{"compound": "a single Pd adatom at a close-packed step of Ag(100)", "method": "DFT (PBEsol)", "energy at the step's foot relative to the terrace [eV]": -0.393}